Simulation summary

Ge5Si11 (Pm) was studied in DFT (PBE), where its volume equals 21.3 Å³ per atom.
Within r2SCAN meta-GGA, scheelite SrWO4 (-3% biaxial strain parallel to (001)) is found to have a volume of 14.3 Å³ per atom.
TiSiC2 (R3m) (+1.2% uniaxial deformation along [0001]) was studied in DFT-LDA, where its volume equals 11.4 Å³ per atom.
GeBi2Sb2Te7 (P-3m1) was studied in DFT-LDA, where its volume equals 31.0 Å³ per atom.
NdNaOS (P4/nmm) was studied in MACE-MPA-0 (machine-learned potential), where its volume equals 19.1 Å³ per atom.
Within GFN1-xTB (tight binding), Co3NiSi8 (C2/m) (+0.5% uniaxial deformation along [010]) is found to have a volume of 13.9 Å³ per atom.
Within DFT (PBEsol), SrZn2N2 (P2/m) (+0.8% uniaxial strain along [100]) is found to have a volume of 14.5 Å³ per atom.
Ti2SiGe (P2/m) (+1.5% biaxial strain parallel to (001)) was studied in DFT (PBE), where its volume equals 15.9 Å³ per atom.
Within DFT (PBE), TaW2N3 (P-62c) is found to have a volume of 10.5 Å³ per atom.
Within SCAN, InAl3O6 (R3) is found to have a volume of 9.4 Å³ per atom.
In4PAs3 (Pmm2) was studied in GFN1-xTB (tight binding), where its volume equals 27.7 Å³ per atom.
Within r2SCAN meta-GGA, ScAlIn2O6 (R3) (+2.4% biaxial strain parallel to (10-10)) is found to have a volume of 11.6 Å³ per atom.
Within optB88-vdW, Li5TaO5 (C2/m) (-1.6% uniaxial deformation along [100]) is found to have a volume of 9.9 Å³ per atom.
Within DFT (PBEsol), Ba2Cu2PSb (P-6m2) is found to have a volume of 25.5 Å³ per atom.
Au9Ag2PdIn3 (P3m1) was studied in DFT (PBE), where its volume equals 21.0 Å³ per atom.
CdSiSe2 (P-6m2) (-2% uniaxial deformation along [0001]) was studied in DFT-LDA, where its volume equals 24.7 Å³ per atom.